According to HSE06, a Si dopant on a Sn site (SiSn) (5-fold site) in Sn$_{4}$Sr$_{4}$O$_{11}$ [Pm, #6] (sublattice concentration 1/8) has a calculated widest gap near the Fermi level of 1.814 eV and a calculated gap between filled and empty levels of 1.814 eV.